compound  space group  case  theory  remark  formation energy with Fermi level in mid gap [eV]
SrLaGaO4  I4mm  Zr on La's site, in the growth that favours it most  r²SCAN with HSE06 band edges  further charges may be stable  1.21